Formula	Space group	Theory	Remark	Formation energy [eV per atom]	experiment
Hf2ZrVN4 (hafnium zirconium vanadium nitride)	Pmmm, orthorhombic	r2SCAN+rVV10	doubtful: it includes the strain energy of another functional's geometry	-1.90	-
Ru-Co-Ni-Al compound RuCo2NiAl4	P4/mmm, tetragonal	r²SCAN	doubtful	-0.63	-
Co-Ag-Ti compound Co4AgTi5	P4/mmm, tetragonal	PET-OMat-S (machine-learned potential)	-	-0.30	-
Zr-In-Pb compound Zr5In2Pb	I4/mmm, tetragonal	PET-OMat-S (machine-learned potential)	-	-0.25	-
Ca3Ag2Sn2P4	P-3m1	rev-vdW-DF2	-	-0.65	-
GeSe2	P41212, tetragonal	r²SCAN	-	-0.25	GeSe2 (phase not stated): formation enthalpy -93.2 kJ/mol (single crystal, 298.15 K, mean of two discrepant calorimetric methods, uncertainty 12 kJ/mol, fluorine combustion)
MgCd5S6 (magnesium cadmium sulfide)	C222, orthorhombic	PET-MAD-S 1.6 (machine-learned potential)	-	-0.97	-
Nb-Cu-Ir compound Nb2Cu3Ir	P63/mmc, hexagonal	MACE-MPA-0 (machine-learned potential)	-	-0.08	-
ThSi2-type BaGe2	-	HSE06	doubtful: it includes the strain energy of another functional's geometry	-0.51	-
Ta-Cr-Ru compound Ta2CrRu	Fm-3m, cubic	WC	doubtful: it includes the strain energy of another functional's geometry	-0.26	-
MgAl2GeN4	I-42m, tetragonal	PET-MAD-S 1.6 (machine-learned potential)	-	-1.19	-
Zr3Bi2As (zirconium bismuth arsenide)	Cmcm, orthorhombic	LDA	doubtful: it includes the strain energy of another functional's geometry	-0.70	-